Simulation summary

With binary-encounter-Bethe (BEB) theory on Hartree-Fock orbitals with an ωB97M-V threshold, we obtain for gaseous SnCl(NMe2) (name: chloro(dimethylamido)tin) (remark: this method missed its lab check) a maximum total electron-impact ionization cross section of 15.1 Å².
With r²SCAN ΔSCF, we obtain for an O atom (bonded to 2 Hf at 2.01 to 2.18 Å and 1 Ta at 2.03 Å; 2.2 Å from the defect's centre; 2.1 Å into the amorphous HfO2 from the electrode's outer plane) at interstitial H (1.8 Å into the amorphous HfO2 from the electrode's outer plane) in a stack of TaN(001)/amorphous HfO2/TaN(001) with an excess of 4.8 O atoms nm⁻² (remark: atoms' shifts narrowly missed their lab check; one small model of the interface; the stack has a lower, rebuilt form; the oxide's binding energies are probably too high) an O 1s core-electron binding energy (CEBE) from the Fermi level, with one-line calibration to experiment of 530.29 eV.
Calculations on H in place of one Ti atom 1.3 Å below the Si-terminated C49-TiSi2(021) surface (axes a < c < b, H sits at the side of the vacancy, whose formation is included) with rev-vdW-DF2 (remark: the real surface would probably be partly covered by its own adatoms; metastable, as the impurity lies lower away from the site) yield a signed vertical distance of H above the clean slab's top atoms of 0.09 angstrom, an off-center displacement of H of 2.10 angstrom, a closest hydrogen–silicon contact distance of 1.72 angstrom, a closest hydrogen–titanium contact distance of 1.96 angstrom, a Bader net atomic charge Q(H) of -0.48 e and a maximal displacement magnitude among host atoms of 0.20 angstrom.
Calculations on the reaction CH3F* → CH3* + F* on Al-terminated NiAl(100) with optB88-vdW//rev-vdW-DF2 (remark: not checked against measurements) yield a surface reaction energy ΔE, each adsorbate in its own cell of -3.21 eV.
Calculations on the reaction NH3(g) → NH2* + H* (dissociative adsorption; NH2 goes to the Ga atom and H to the As atom) at two bonded surface atoms (bare Ga and bare As) on clean GaAs(110) (1.35 nm² cell) with HSE06-D3(BJ)//r²SCAN+rVV10 (remark: r2SCAN+rVV10 missed its lab check on barriers) yield an activation energy with respect to the adsorbed reactant of 2.22 eV, a TS energy vs. separated reactants of 0.86 eV and a reverse barrier of 1.05 eV.
Calculations on the gas-phase protolysis Ni(CH2CHCH2)Cp + (CH3)3CNH2 → Ni((CH3)3CNH)Cp + CH3CHCH2 with transition-state theory with Eckart tunneling on r²SCAN-D4//ωB97X-D3(BJ) (remark: the same calculation in ωB97M-V missed its lab check on rates; needs a change of spin, so may be far slower) yield a log10 k (k in cm³ molecule⁻¹ s⁻¹, 100 °C, triplet path, high-pressure limit) of -28.4, a log10 k (k in cm³ molecule⁻¹ s⁻¹, 200 °C, triplet path, high-pressure limit) of -25.6, a log10 k (k in cm³ molecule⁻¹ s⁻¹, 300 °C, triplet path, high-pressure limit) of -23.7 and a log10 k (k in cm³ molecule⁻¹ s⁻¹, 400 °C, triplet path, high-pressure limit) of -22.3.
With r²SCAN on HSE06 geometries, we obtain for the niobium-strontium pair (Nb_Hf–Sr_Hf) in monoclinic hafnium oxide (P2_1/c) (charge -2, spin 1/2, about C1 symmetry) a N↑ − N↓ summed over all Hf atoms of 0.06 electrons, a N↑ − N↓ summed over all Nb atoms of 0.73 electrons, a N↑ − N↓ summed over all O atoms of 0.21 electrons and a N↑ − N↓ summed over all Sr atoms of 0.00 electrons.
Calculations on a C atom (in C10H24N3W; bonded to 3 H and C; one of 6 alike) of the adsorbed product of the step O-H* + W(NtBu)2(NMe2)2 → O-W(NtBu)2(NMe2)* + HNMe2 on hydroxylated α-Al2O3(0001) slab carrying 15.3 bridging OH groups per square nanometer of surface (coverage 0.73 per nm²) with PBEsol ΔSCF on r²SCAN+rVV10 geometries (remark: not checked against measurements; the product may have lower forms) yield a core-level C 1s binding-energy shift (relative to C bonded to 3 H and C in gaseous W(NtBu)2(NMe2)2) of -1.31 eV.
Calculations on layered hexagonal AlN co-doped with 8.33 cat% Zn and 8.33 cat% Zr, held flat (clamped to the wurtzite phase's (0001) plane at +3% biaxial strain, one quasi-random Al40Zn4Zr4N48 cell) with r²SCAN+rVV10 yield a mean net Bader charge of Al of 2.52 e, a mean net Bader charge of Zn of 1.14 e, a mean net Bader charge of Zr of 2.31 e and a mean net Bader charge of N of -2.39 e.
Calculations on Zn_Ru in Ru(10-11) (site depth 4.4 Å) with rev-vdW-DF2 yield a signed vertical distance of Zn above the clean slab's top atoms of -4.36 angstrom, an off-center displacement of Zn of 0.01 angstrom, a closest zinc–ruthenium contact distance of 2.67 angstrom, a Bader net atomic charge Q(Zn) of 0.29 e and a maximal displacement magnitude among host atoms of 0.06 angstrom.
With r²SCAN+rVV10, we obtain for rearranged fluorinated h-La2O3(0001) (with F) with 2.5 nm⁻² of O each swapped for 2 F (1.20 nm² cell) (remark: a rebuilt layer, which a real surface needn't reach) a vacuum level shift relative to the unmodified surface, referenced to the electrostatic potential deep in the slab of 0.17 eV.
With HSE06 hybrid DFT, we obtain for the calcium-calcium pair (Ca_Y–Ca_Y) in cubic yttrium oxide (in its lowest form at each charge) (remark: the pair may not be bound; not checked against measurements) a trap level E_t − E_v (0/2-) of 1.12 eV, a shift per unit pressure of the (0/-2) defect level measured from the valence band edge, E_T − E_V of -2 meV/GPa and a pressure coefficient of E_C − ε(0/-2) of 31 meV/GPa.